First-principles data

Cs2H6InNa [Fm-3m]; DFT-r2SCAN; avg. Bader charge (Cs) 0.75 e; avg. Bader charge (Na) 0.84 e; avg. Bader charge (In) 1.21 e; avg. Bader charge (H) -0.59 e
Fr2MgSn [Cmcm]; DFT-r2SCAN; avg. Bader charge (Fr) 0.63 e; avg. Bader charge (Mg) 1.05 e; avg. Bader charge (Sn) -2.32 e
YMnSi [Pnma]; DFT-r2SCAN; avg. Bader charge (Y) 1.57 e; avg. Bader charge (Mn) 0.13 e; avg. Bader charge (Si) -1.70 e
F3Mn [Pm-3m]; r2SCAN+U; avg. Bader charge (Mn) 2.08 e; avg. Bader charge (F) -0.69 e
SrAcTcN4 [P21/m]; DFT-r2SCAN; avg. Bader charge (Sr) 1.59 e; avg. Bader charge (Ac) 2.10 e; avg. Bader charge (Tc) 1.86 e; avg. Bader charge (N) -1.39 e
Si3TiV4 [I4/mcm]; DFT-r2SCAN; avg. Bader charge (Ti) 0.97 e; avg. Bader charge (V) 0.75 e; avg. Bader charge (Si) -1.32 e
Sr2Pd5Cu2Sb [P4/mbm]; DFT-r2SCAN; avg. Bader charge (Sr) 1.35 e; avg. Bader charge (Pd) -0.53 e; avg. Bader charge (Cu) -0.04 e; avg. Bader charge (Sb) 0.04 e
PPtRb [P-6m2]; r2SCAN+rVV10; avg. Bader charge (Rb) 0.75 e; avg. Bader charge (Pt) -0.61 e; avg. Bader charge (P) -0.15 e
Ni2Zn20Zr [Fd-3m]; DFT-r2SCAN; avg. Bader charge (Zr) 1.39 e; avg. Bader charge (Ni) -0.46 e; avg. Bader charge (Zn) -0.02 e
AuGa3Y2 [Cm]; DFT-r2SCAN; avg. Bader charge (Y) 1.64 e; avg. Bader charge (Au) -1.55 e; avg. Bader charge (Ga) -0.58 e
As2Ge2Sr [R-3m]; r2SCAN+rVV10; avg. Bader charge (Sr) 1.36 e; avg. Bader charge (Ge) 0.36 e; avg. Bader charge (As) -1.04 e
AlAu2 [Cmc21]; DFT-r2SCAN; avg. Bader charge (Au) -0.97 e; avg. Bader charge (Al) 1.94 e
ordered Nb3In0.5Al0.5 [Pm-3]; DFT-r2SCAN; avg. Bader charge (Nb) 0.15 e; avg. Bader charge (In) -0.88 e; avg. Bader charge (Al) -0.02 e
Ba2CuPd3 [R-3m]; DFT-r2SCAN; avg. Bader charge (Ba) 1.12 e; avg. Bader charge (Pd) -0.68 e; avg. Bader charge (Cu) -0.18 e
C6H7Cl2N [P-1]; r2SCAN+rVV10; avg. Bader charge (C) 0.18 e; avg. Bader charge (H) 0.20 e; avg. Bader charge (N) -1.37 e; avg. Bader charge (Cl) -0.54 e
CoLa8PtRh2 [P2/m]; DFT-r2SCAN; avg. Bader charge (La) 1.04 e; avg. Bader charge (Co) -1.86 e; avg. Bader charge (Rh) -2.11 e; avg. Bader charge (Pt) -2.22 e